Computed values

When Zn2In2GaGe (space group P1) ((001) plane strained biaxially by +1.6%, remaining dimensions unchanged) is calculated with PET-MAD-S 1.6 (machine-learned potential) (remark: doubtful), the energy relative to the unstrained cell is 3.615 meV/atom and the mean in-plane stress, positive in tension is 1.723 GPa.
We ran WC on VRu2Ga (space group Fm-3m) and found that its density of states within about 0.4 eV of the Fermi level is 0.335 states/eV per atom.